DFT results

formula	system	theory	remark	mean Cl-Zr ICOHP (added Cl bonded to 1 Zr) [eV]	mean Cl-Zr bond order ICOBI (added Cl bonded to 1 Zr)
hydroxylated (001)-oriented monoclinic ZrO<sub>2</sub> with 7.5 bridging OH nm⁻², plus 3.7 adsorbed HCl nm⁻²	surface area of 1.07 nm² per cell	r²SCAN+rVV10	from a provisional projection	-3.31	0.55